{"formula": "FeB-type hafnium monosilicide", "xc": "HSE06", "density of electronic states g(E) within roughly 0.2 eV on either side of the Fermi level [states/eV per atom]": 0.158}
{"formula": "tetragonal Ac1 In1 O1 Te2", "sg": "P4/nmm", "xc": "PBEsol", "lowest optical phonon frequency at Γ (imaginary shown as negative) [cm-1]": -30.61}